{"compound": "GaAlP2Te4Se4", "space_group": "P1", "system": "ε_[100] = -0.5%, uniaxial", "method": "DFT-r2SCAN", "energy relative to the unstrained cell [meV/atom]": 0.100, "uniaxial stress, positive in tension [GPa]": -0.214}
{"compound": "Ca4Sr2SeTe5", "space_group": "C2/m", "system": "ε_[010] = -2%, uniaxial", "method": "PET-OMat-S (machine-learned potential)", "energy relative to the unstrained cell [meV/atom]": 2.181, "uniaxial stress, positive in tension [GPa]": -1.057}